When the (11-20) surface of PtSTe [P3m1] (7.7 Å film) is calculated with r2SCAN (remark: doubtful: it includes the strain energy of another functional's geometry), the γ_surf is 0.95 J/m2.
We ran PET-OMat-S (machine-learned potential) on an AgTiGe(10-10) slab [P-62m, #189] (d_slab = 11.7 Å) and found that its γ_surf is 1.25 J/m2.
We ran CHGNet 0.3.0+D3(BJ) (machine-learned potential) on the (0001) surface of Ga2Se3 [P6122] (6.4 Å film) and found that its γ_surf is 0.15 J/m2.
When a GaAlSb2(11-20) slab [R3m, #160] (d_slab = 8.6 Å) is calculated with PBE (remark: doubtful: it includes the strain energy of another functional's geometry), the γ_surf is 0.51 J/m2.
When the (010) surface of IrMoO5 [Amm2] (5.9 Å film) is calculated with r2SCAN (remark: doubtful: it includes the strain energy of another functional's geometry), the γ_surf is 0.95 J/m2.
When a HfZrCN(100) slab [Pmn2_1, #31] (d_slab = 4.8 Å) is calculated with MACE-MPA-0 (machine-learned potential), the γ_surf is 2.70 J/m2.
When the (100) surface of CoPdNi [I4mm] (5.3 Å film) is calculated with PBE, the γ_surf is 1.87 J/m2.
We ran LDA on a C49 ZrSi2(001) slab (d_slab = 7.4 Å) (remark: doubtful: it includes the strain energy of another functional's geometry) and found that its γ_surf is 1.82 J/m2.
When an Ag3Pt(111) slab [Pm-3m, #221] (d_slab = 4.6 Å) is calculated with r2SCAN (remark: doubtful: it includes the strain energy of another functional's geometry), the γ_surf is 1.12 J/m2.
We ran PBEsol on a Ga2AlAs3(010) slab [Imm2, #44] (d_slab = 18.1 Å) and found that its γ_surf is 0.67 J/m2.
When a CoAgCu2Al6(11-20) slab [P3m1, #156] (d_slab = 6.2 Å) is calculated with PET-OMat-S (machine-learned potential), the γ_surf is 1.16 J/m2.
We ran PET-OMAD-S+D3(BJ) (machine-learned potential) on a CsI3(001) slab [Pnma, #62] (d_slab = 5.2 Å) and found that its γ_surf is 0.23 J/m2.